DFT results

LaLuSe3 (Pnma), (013) surface | r2SCAN+rVV10 | surface formation energy 0.8 J/m²